DFT results

PET-OMat-S (machine-learned potential) predicts that rhombohedral NiPt₂Ge₃ (R3m, No. 160) has a formation energy of -0.28 eV/atom.